Computed values

When the (001) surface of Sr3In2O5Br2 (space group I4/mmm) is calculated with HSE06, with the vacuum from r²SCAN+rVV10, the ionization potential from the HSE06 hybrid functional is 6.69 eV and the E_vac − E_CBM (HSE06, most stable face) is 3.47 eV.

We ran vdW-DF-cx on tetragonal Tl4OF2 (space group I-42m) and found that its formation energy per atom is -1.18 eV per atom.